Computed values

r2SCAN+D3(BJ) gives 4Hb-TaS2 (space group P63/mmc) (+1.5% biaxial strain in the (0001) plane, other dimensions held) a D(E) averaged from about 0.4 eV below to about 0.4 eV above EF of 0.530 states/eV per atom, a strain energy per atom of 6.649 meV per atom and a mean in-plane normal stress in the tension-positive convention of 3.644 GPa. r²SCAN predicts that As2Na2OSc2 (space group I4/mmm, #139) (+3.6% uniaxial strain along [001]) has a volume per atom of 20.5 Å³ per atom. SCAN gives FeSbO4 (space group I41md) (no spin) (remark: doubtful: it includes the strain energy of another functional's geometry) a ΔE relative to the FM-initialized calculation of 361.3 meV per Fe atom. LDA predicts that Pt5Cu (space group Cmmm) has a D(E) averaged from about 0.2 eV below to about 0.2 eV above EF of 1.057 states/eV per atom. LDA gives Sr2Pd3CuBi4 (space group P-4m2) (remark: doubtful: it includes the strain energy of another functional's geometry) a heat of formation of -0.49 eV per atom. optPBE-vdW predicts that Mg2SnTe4 (space group I-42m, #121) (remark: without LO-TO splitting) has a top zone-centre optical mode of 250 cm⁻¹. GGA-PBEsol predicts that Ca3BiClBr2 (space group P4/mmm) has a directionally averaged hole effective mass (harmonic mean) of 0.285 m0, a Hill-averaged shear modulus GH of 20.23 GPa, an E_Hill of 50.23 GPa, a single-crystal elastic constant C11 of 78.81 GPa and a single-crystal elastic constant C12 of 10.25 GPa. GGA-PBEsol gives As4Ga5InP2 (space group Pm, #6) (+2.4% biaxial strain in the (001) plane, other dimensions held) (remark: doubtful: the gap is so narrow that the bands may be inverted) a CBM effective mass of 0.02 m0.